crystal & space group & case & theory & remark & result \\
\hline
monoclinic zirconium dioxide & P2$_{1}$/c, no. 14 & Zr-site Ca next to Zr-site Ta (CaZr–TaZr), charge 0, spin 1/2, about C1 symmetry, nucleus: O with 2 Zr at 2.13 to 2.22 Å and 1 Ca at 2.28 Å, with the most spin & r²SCAN on HSE06 geometries & this charge is never the stable one & C$_{Q}$(¹⁷O) -13.5 MHz; net unpaired spin inside the atomic Voronoi polyhedron 0.757 electrons \\
ferroelectric orthorhombic hafnia & - & Hf-site W (WHf), charge -3, spin 1/2, about C1 symmetry, nucleus: O with 3 Hf at 2.03 to 2.15 Å, 3.11 Å from the atom with the most spin & r²SCAN on HSE06 geometries & the electron may be partly the host's own & C$_{Q}$(¹⁷O) 1.81 MHz; net unpaired spin inside the atomic Voronoi polyhedron 0.032 electrons \\
alpha-aluminum oxide & - & Al-site Ge next to Al-site Ge (GeAl–GeAl), charge +1, spin 1/2, about C3 symmetry, nucleus: O with 2 Al at 1.85 to 1.88 Å and 1 Ge at 1.93 Å, 2.25 Å from the atom with the most spin, mean of 3 alike & PBEsol on HSE06 geometries & this charge is never the stable one; the sign means little, as η is near 1 & C$_{Q}$(¹⁷O) 3.01 MHz \\